Simulation summary

Crystal, Space group, Method, Wavelength of the dip in reflectivity [nm], Reflectivity at the dip wavelength [%]
Sc2SiSe, P4/mmm, r²SCAN, 390, 37
Hf6InZr, #38, r²SCAN, 670, 56
Y6GeAs5, C2/m, r²SCAN, 500, 30
CoFe7, #71, r²SCAN, 410, 49
AlHfPt, #189, r²SCAN, 470, 48
Ag8BiZn4, #139, r²SCAN, 690, 62
Ag6BaLa5, #65, r²SCAN, 630, 48
YAu4Bi, F-43m, r²SCAN, 460, 53
Ag3Al4, #107, r²SCAN, 740, 76
Hf4PRh12, #229, r²SCAN, 690, 47
L12 TaRh3, Pm-3m, r²SCAN, 700, 52
Cu2Mg3Pd, #123, r²SCAN, 620, 72
MgNi2Al, Fm-3m, r²SCAN, 480, 40
Au4La2MgSi3, #115, r²SCAN, 720, 45
Ca4Ga3Sn, #25, r²SCAN, 450, 40
Mn2O6Pa, #139, r2SCAN+U, 490, 19